Within r²SCAN, Rh₂TcH₂ [I4/mmm, #139] is found to have an E_form of -0.03 eV atom⁻¹.
Within r2SCAN+rVV10, averaged at 300 K, Bi₂IrRhZr₂ [P4̄m2, #115] is found to have a direction-averaged hole mass of 0.56 m₀.